According to r²SCAN with half a core hole, an O atom (of a hydroxyl; neighbours Zn at 1.99 Å (which has 4 O), Zn at 2.03 Å (4 O), Zn at 2.09 Å (4 O); H at 0.967 Å; 0.97 Å from the defect) at interstitial H (charge +1; as a hydroxyl; nearest metals Zn at 2.5 Å, Zn at 2.5 Å, Zn at 2.5 Å, Ga at 3.2 Å and Ga at 3.2 Å) in a-InGaZnO (In:Ga:Zn = 1:2:1) (remark: such values missed their lab check; a learned potential made the glass) has a chemical shift of the O K absorption edge onset vs. the same atom with the defect absent of 1.89 eV and a centre-of-gravity shift of the O K-edge absorption spectrum with respect to the same atom in the defect-free cell of 1.10 eV. At the r²SCAN with half a core hole level, an O atom (of a hydroxyl; neighbours Zn at 2.03 Å (which has 4 O), In at 2.36 Å (6 O), In at 2.39 Å (6 O); H at 0.969 Å; 0.97 Å from the defect) at interstitial H (charge +1; as a hydroxyl; nearest metals Zn at 2.4 Å, In at 2.7 Å, Ga at 2.8 Å, In at 2.8 Å and Zn at 3.0 Å) in a-InGaZnO (In:Ga:Zn = 5:1:3) (remark: such values missed their lab check; a learned potential made the glass) shows a chemical shift of the O K absorption edge onset vs. the same atom with the defect absent of 1.92 eV and a centre-of-gravity shift of the O K-edge absorption spectrum with respect to the same atom in the defect-free cell of 0.78 eV. According to LAK with a full core hole on r²SCAN geometries, an O atom (neighbours Ga at 1.84 Å (which has 4 O), Zn at 1.88 Å (3 O), Ga at 1.98 Å (3 O); 3.1 Å from the defect) at an O vacancy (charge 0; the missing O was bonded to 1 Ga and 2 Zn; nearest metals Ga at 1.5 Å, Zn at 1.7 Å, Zn at 2.8 Å, In at 3.1 Å and Ga at 3.6 Å) in low-density amorphous InGaZnO4 (4.75 g/cm³) (remark: such values missed their lab check; a learned potential made the glass) has a chemical shift of the O K absorption edge onset vs. the same atom with the defect absent of -1.03 eV and a centre-of-gravity shift of the O K-edge absorption spectrum with respect to the same atom in the defect-free cell of -0.06 eV. According to LAK with a full core hole on r²SCAN geometries, an O atom (neighbours Ga at 1.89 Å (which has 4 O), Ga at 2.11 Å (5 O), In at 2.16 Å (5 O), Zn at 2.17 Å (4 O); 1.68 Å from the defect) at an O vacancy (charge +2; the missing O was bonded to 1 In, 1 Ga and 1 Zn; nearest metals Zn at 2.0 Å, Ga at 2.5 Å, In at 2.5 Å, Zn at 3.2 Å and Ga at 3.6 Å) in a-InGaZnO (In:Ga:Zn = 4:2:3) (remark: such values missed their lab check; a learned potential made the glass) has a chemical shift of the O K absorption edge onset vs. the same atom with the defect absent of 0.02 eV and a centre-of-gravity shift of the O K-edge absorption spectrum with respect to the same atom in the defect-free cell of -0.09 eV. At the r²SCAN with half a core hole level, an O atom (neighbours Zn at 1.92 Å (which has 4 O), Zn at 1.95 Å (4 O), In at 2.15 Å (6 O); 2.3 Å from the defect) at an O vacancy (charge +2; the missing O was bonded to 2 In, 1 Ga and 1 Zn; nearest metals In at 1.9 Å, Zn at 2.0 Å, Ga at 2.4 Å, In at 2.6 Å and Zn at 3.2 Å) in a-InGaZnO (In:Ga:Zn = 1:1:4) (remark: such values missed their lab check; a learned potential made the glass) shows a chemical shift of the O K absorption edge onset vs. the same atom with the defect absent of 0.24 eV and a centre-of-gravity shift of the O K-edge absorption spectrum with respect to the same atom in the defect-free cell of -0.32 eV. At the r²SCAN with a full core hole level, an O atom (of a hydroxyl; neighbours In at 2.20 Å (which has 6 O), Zn at 2.23 Å (4 O), In at 2.33 Å (6 O); H at 0.974 Å; 0.97 Å from the defect) at interstitial H (charge +1; as a hydroxyl; nearest metals In at 2.6 Å, Zn at 2.6 Å, In at 2.7 Å, In at 2.8 Å and Ga at 3.2 Å) in amorphous In-Ga-Zn oxide (In:Ga:Zn = 4:1:1) (remark: such values missed their lab check; a learned potential made the glass) shows a chemical shift of the O K absorption edge onset vs. the same atom with the defect absent of 2.03 eV and a centre-of-gravity shift of the O K-edge absorption spectrum with respect to the same atom in the defect-free cell of 0.81 eV. At the r²SCAN with half a core hole level, an O atom (neighbours Ga at 1.87 Å (which has 4 O), Ga at 1.89 Å (4 O), Ga at 1.90 Å (5 O); 2.65 Å from the defect) at an O vacancy (charge 0; the missing O was bonded to 3 Ga; nearest metals Ga at 1.5 Å, Ga at 1.6 Å, Ga at 2.5 Å, Ga at 3.3 Å and Ga at 3.3 Å) in amorphous Ga2O3 (remark: such values missed their lab check; a learned potential made the glass) shows a chemical shift of the O K absorption edge onset vs. the same atom with the defect absent of -0.04 eV and a centre-of-gravity shift of the O K-edge absorption spectrum with respect to the same atom in the defect-free cell of -0.15 eV. According to r²SCAN with a full core hole, an O atom (neighbours Zn at 1.84 Å (which has 3 O), Zn at 2.01 Å (4 O), Zn at 2.08 Å (4 O), Zn at 2.35 Å (5 O); 3.54 Å from the defect) at an O vacancy (charge +2; the missing O was bonded to 1 In and 3 Zn; nearest metals In at 2.1 Å, Zn at 2.3 Å, Zn at 2.7 Å, Zn at 3.1 Å and Zn at 3.2 Å) in amorphous In-Zn-O with In:Zn = 1:3 (remark: such values missed their lab check; a learned potential made the glass) has a chemical shift of the O K absorption edge onset vs. the same atom with the defect absent of -0.43 eV and a centre-of-gravity shift of the O K-edge absorption spectrum with respect to the same atom in the defect-free cell of -0.33 eV.